DFT results

| crystal | space group | case | method | remark | result |
|---|---|---|---|---|---|
| K₃BP₂ | C2/c | - | r²SCAN and r²SCAN+rVV10 | - | static permittivity 8.1 |
| Y6MgSi2S14 | P3 | - | DFT (r2SCAN) | signs depend on the cell's orientation | piezoelectric strain coefficient (d11) 0.1 pC/N; piezoelectric strain coefficient (d14) 1.3 pC/N; piezoelectric strain coefficient (d15) 5.3 pC/N; piezoelectric strain coefficient (d22) 0.2 pC/N; piezoelectric strain coefficient (d31) 17.7 pC/N; piezoelectric strain coefficient (d33) -43.5 pC/N |
| Cs₂RbMn₂F₇ | I4/mmm | T = 300 K | r²SCAN+U | - | lattice thermal conductivity (a) 1.9 W/(m K); lattice thermal conductivity (b) 1.9 W/(m K); lattice thermal conductivity (c) 0.93 W/(m K) |
| MgGaAlS₄ | Imma | - | DFT (r2SCAN) | - | electron Frohlich coupling 0.628; electron polaron binding 31 meV; electron polaron mass 0.21 m_e; hole Frohlich coupling 1.35; hole polaron binding 68 meV; hole polaron mass 0.98 m_e |
| LiPb₂B₅O₁₀ | P2₁/m | - | DFT (r2SCAN) | - | static permittivity 23.1 |
| Mg6NiO8 | Fm-3m | - | r²SCAN+U | - | mean longitudinal polar phonon 78 meV |
| double perovskite barium dysprosium niobate | - | electrons in the conduction band | r²SCAN + SOC | - | Seebeck coefficient at 600 K (doping 1e+18 per cm³) -736 μV/K; Seebeck coefficient at 600 K (doping 1e+19 per cm³) -537 μV/K; Seebeck coefficient at 600 K (doping 1e+20 per cm³) -339 μV/K; Seebeck coefficient at 600 K (doping 1e+21 per cm³) -146 μV/K |
| In3GeO6 | Cmc21 | - | r²SCAN + SOC | The undoped crystal's own electrons and holes change the coefficient by 10 μV/K or more up to 10²¹ per cm³ at 300 K, up to 10²¹ at 600 K and up to 10²¹ at 900 K, and the second set's often at heavier doping and lower temperature too. Those values, of which some even have their sign reversed, hang on the overlap, and on giving electrons and holes the same relaxation time. r2SCAN can close a real gap. HSE06 gives these bands no gap | undoped carriers of each sign (300 K) 1.3e+21 per cm³; undoped carriers of each sign (600 K) 1.4e+21 per cm³; undoped carriers of each sign (900 K) 1.4e+21 per cm³ |
| Ca₂ZrO₄ | Pbam | T = 600 K | DFT (r2SCAN) | - | cubic forces at classical thermal displacements percent of harmonic 22; four phonon percent of heat carrying phonons scattering 11; tunnelling percent of conductivity 15 |
| PbO2 | Pnma | - | r²SCAN + SOC | The undoped crystal's own electrons and holes change the coefficient by 10 μV/K or more up to 10²¹ per cm³ at 300 K, up to 10²¹ at 600 K and up to 10²¹ at 900 K, and the second set's often at heavier doping and lower temperature too. Those values, of which some even have their sign reversed, hang on the overlap, and on giving electrons and holes the same relaxation time. r2SCAN can close a real gap. HSE06 gives these bands a gap of 0.50 eV | undoped conductivity over relaxation time (300 K) 3.2 ×10¹⁸ per Ω m s; undoped conductivity over relaxation time (600 K) 6.4 ×10¹⁸ per Ω m s; undoped conductivity over relaxation time (900 K) 10 ×10¹⁸ per Ω m s |
| Ba₂MgZrSe₅ | Cmc2₁ | T = 300 K | r²SCAN+rVV10 | - | lattice thermal conductivity within one 100 nm grain (a) 1.4 W/(m K); lattice thermal conductivity within one 100 nm grain (b) 0.59 W/(m K); lattice thermal conductivity within one 100 nm grain (c) 0.54 W/(m K) |
| SrCeO3 | Pnma | - | DFT (r2SCAN) | - | strongest Raman line 316 cm-1; strongest Raman line percent of area 20; strongest Raman line efficiency 180 ×10⁻⁹ per cm per sr; total Raman efficiency 910 ×10⁻⁹ per cm per sr; mean electronic permittivity 4.76 |